First-principles data

[r2SCAN fit to orders] vaterite-type BGdO₃ in No. 15, transition: Néel: paramagnetic Curie temperature θp by total-energy mapping of magnetic orders = -9 K